{"formula": "ZrCuSiP", "sg": "P4/nmm", "case": "crystal structure from r2SCAN", "xc": "LAK + Boltzmann transport with a constant mean free path", "remark": "the same calculation in r2SCAN missed its lab check; so anisotropic that a polycrystal's value can lie far from the mean", "effective carrier density derived from the magnitude of the averaged Hall coefficient at 295 K [×10²² cm⁻³]": 0.753, "Hall mobility μH at 295 K per nanometer of mean free path [cm² V⁻¹ s⁻¹]": 2.58}